Computed values

Task: estimate the PBE+D3(BJ) result for BiSbI6 [#146].
Answer: bulk modulus B0 12 GPa

Task: estimate the PBEsol result for Ga5P2As2Sb [#119].
Answer: bulk modulus B0 71 GPa

Q: What does MACE-MPA-0+D3(BJ) (machine-learned potential) give for GaLiS2 [#31]?
A: The bulk modulus B0 is 52 GPa.

Task: estimate the PET-MAD-S 1.6 (machine-learned potential) result for ordered Hf0.5Zr0.5Si [#11].
Answer: bulk modulus B0 135 GPa